gaseous AlHI2, partial pressure 10 Pa in 100 Pa of N2 | unimolecular rate theory on ωB97M-V//PBE0-D3(BJ) (remark: this method missed its lab check on main-group rates) | log10 k_uni (k_uni in s⁻¹, summed over all one-step decomposition channels) at 100 °C: -22.6 | log10 k_uni (k_uni in s⁻¹, summed over all one-step decomposition channels) at 200 °C: -15.4 | log10 k_uni (k_uni in s⁻¹, summed over all one-step decomposition channels) at 300 °C: -10.8 | log10 k_uni (k_uni in s⁻¹, summed over all one-step decomposition channels) at 400 °C: -7.6 | temperature where the summed rate of all one-step unimolecular decomposition channels equals 0.01 s⁻¹: 710 °C
gaseous Mo(CO)2(N2), name: dicarbonyl(dinitrogen)molybdenum | CCSD(T)//ωB97X-D3(BJ) (remark: not checked against measurements; a large triples correction; a ground state's spin is unsure) | adiabatic ionisation energy: 7.48 eV
Sb [Pm-3m], r2SCAN structure | HSE06 (remark: without dispersion, so weakly bound layers or chains may lie too far apart; the lattice has imaginary phonons at 295 K in one or more functionals) | G/A (ballistic) across (001): 0.894 ×10¹⁵ S/m² | G/A (ballistic) across (110): 1.06 ×10¹⁵ S/m² | G/A (ballistic) across (111): 1.17 ×10¹⁵ S/m²
reduced-density amorphous InGaZnO4 (ρ = 5.53 g cm⁻³), Ga atom (bonded to 4 O; 3.72 Å from the defect) at interstitial H (charge -1; as H on metal; nearest metals In at 1.9 Å, In at 2.0 Å, Zn at 2.2 Å, Ga at 3.2 Å and Zn at 3.3 Å) | HSE06 on r²SCAN geometries (remark: such values missed their lab check; a learned potential made the glass; usually not the lowest form at this charge) | NQCC C_Q for Ga-71: -21.6 MHz
atomic carbon adsorbed as a layer on Ir(211), slab area 1.09 × 10⁻¹⁴ cm² per cell | rev-vdW-DF2 (remark: the surface itself rearranges; lies above a mixture of thinner and denser layers in rev-vdW-DF2) | mean reaction energy per adsorbate for forming the adlayer from CH4(g) and H2(g), at 9.1 nm⁻²: 1.83 eV
Si(001)-(2×1)-Cl surface with SB steps (rebonded), reaction SiCl2(g) + Cl* → SiCl3* (insertion in a surface bond) at a surface Si atom that is rebonded to a step, slab model with a 4.73 nm² lateral cell | transition-state theory on HSE06-D3(BJ)//r²SCAN+rVV10 with a ωB97M-V cluster correction (remark: not checked against measurements) | log10 of the gas-surface reaction rate in s⁻¹ per free site at a reactant gas pressure of 1 Torr and 400 °C: -0.4 | log10 of the gas-surface reaction rate in s⁻¹ per free site at a reactant gas pressure of 1 Torr and 600 °C: 0.0 | log10 of the gas-surface reaction rate in s⁻¹ per free site at a reactant gas pressure of 1 Torr and 800 °C: 0.2 | log10 of the gas-surface reaction rate in s⁻¹ per free site at a reactant gas pressure of 1 Torr and 1000 °C: 0.5 | lg(k/s⁻¹), adsorbed state → TS, at 400 °C: 7.9 | lg(k/s⁻¹), adsorbed state → TS, at 600 °C: 9.1
Al3Sc (scandium trialuminide) [Pm-3m], W_Al | RPBE on r²SCAN geometries (remark: not checked against measurements) | solution energy of W relative to bulk W and bulk Al: 1.22 eV
H_i near the interfaces of the HfO2/SiO2/Si(110) stack, 2.3 Å into the amorphous HfO2 from interface 3, the second interface of SiO2 with HfO2, bonded to 1 O at charge +1, bonded to 3 Hf at charge -1 | HSE06 (remark: one site in one model; one charge is only metastable; its depth differs with its charge; this method missed its lab check; includes rebonding) | mass-weighted displacement ΔQ between charge states +1 and 0: 5.2 amu^½ Å
an adatom of Se on free-standing monolayer WSe2 (2H) under 4% biaxial tension | HSE06 (remark: such sites, shapes and spins missed their lab check) | net spin magnetic moment (q = 0): 0.0 μ_B
amorphous In-Ga-Zn oxide (In:Ga:Zn = 1:1:2), In atom (bonded to 6 O; 3.77 Å from the defect) at interstitial H (charge +1; as a hydroxyl; nearest metals Ga at 2.3 Å, Zn at 2.4 Å, Ga at 2.7 Å, Zn at 2.9 Å and Ga at 3.6 Å) | r2SCAN (remark: not checked against measurements; a learned potential made the glass; without the cell's charged background, about 0.2 eV higher per unit of positive charge; with the core hole its sign may differ) | initial-state In 1s core-level shift (CLS) from the mean In binding energy in the defect-free film: 0.28 eV | initial-state In 1s core-level binding energy shift relative to the same atom in the defect-free structure: 0.08 eV
FE PbTiO3 (tetragonal, P4mm, (001) orientation) contacted on both sides by VN(001) electrodes shorted together, 17 cation planes thick, ending in TiO2, rock-salt VN strained to fit the film, abrupt single-domain model | PBEsol on r²SCAN+rVV10 geometries (remark: not checked against measurements; the electrode is strained by up to 5.3%; sensitive to the k-mesh; carriers spilled into the film in r2SCAN+rVV10, so barriers and fields reflect a pinned band edge, not the interface) | E_z in the film (+z along the out-of-plane polarization): -1.6 MV/cm
beta-gallium(III) oxide [C2/m], C_O-C_O associate, charge -1, spin 1/2, on the O site with 3 Ga at a mean 1.87 Å and the O site with 3 Ga at a mean 1.87 Å, about C2h symmetry, nucleus: O with 3 Ga at 1.83 to 1.95 Å, 3.13 Å from the atom with the most spin, mean of 4 alike | HSE06 | a_iso(¹⁷O): -12.8 MHz | oxygen-17 anisotropic hyperfine constant b, defined by A∥ = a + 2b: -3.18 MHz | oxygen-17 quadrupole coupling constant (QCC): 6.69 MHz | asymmetry parameter of the electric-field-gradient (EFG) tensor: 0.09 | spin-up minus spin-down electron count in the atom's Voronoi cell: 0.019 electrons | atomic s spin population ρ_s (PAW sphere): 0.002 electrons
amorphous InGaZnO_x (In/Ga/Zn molar ratio 5/1/6), O atom (bonded to 2 In and 2 Zn at 2.01 to 2.12 Å), sample 4, generated by quenching, no defect introduced | LAK on r²SCAN geometries (remark: such values missed their lab check; a learned potential made the glass; the sign means little, as η is near 1) | NQCC C_Q for ¹⁷O: -1.06 MHz
dissociative electron attachment to gas-phase SiOCl(OH) yielding SiO(OH)⁻ + Cl | ωB97M-V//ωB97X-D3(BJ) (remark: not checked against measurements) | E_th (thermochemical, 0 K): 1.91 eV
amorphous In-Ga-Zn oxide (In:Ga:Zn = 1:1:4), Ga atom (bonded to 4 O; 3.23 Å from the defect) at interstitial H (charge +1; as a hydroxyl; nearest metals Zn at 2.5 Å, Zn at 2.5 Å, Zn at 2.6 Å, Zn at 2.7 Å and Ga at 3.2 Å) | r2SCAN (remark: such values missed their lab check; a learned potential made the glass) | NQCC C_Q for Ga-71: 5.7 MHz | EFG tensor asymmetry: 0.37
isolated neutral Hf–Ir diatomic system, lowest-energy state found, μ > 0 for Ir(δ+) polarity | scalar-relativistic r²SCAN | electric dipole moment at an internuclear distance of 1.6 Å: -1.45 D | electric dipole moment at an internuclear distance of 1.8 Å: -1.91 D | electric dipole moment at an internuclear distance of 2 Å: -2.50 D